Calculated properties

h-BN (space group P63/mmc), Mg on B's site next to a vacancy of N, at the measured lattice, charge +1, spin 1/2, about Cs symmetry, nucleus: B with 3 N at 1.44 to 1.45 Å, 3.78 Å from the atom with the most spin, mean of 2 alike / DD-PBE0 on HSE06 geometries / isotropic ¹¹B hyperfine coupling a: 3.51 MHz / axial ¹¹B hyperfine coupling b (A∥ = a + 2b): 0.79 MHz / quadrupole coupling eQVzz/h of ¹¹B: 3.74 MHz / net spin on the atom (in its Voronoi cell): 0.003 electrons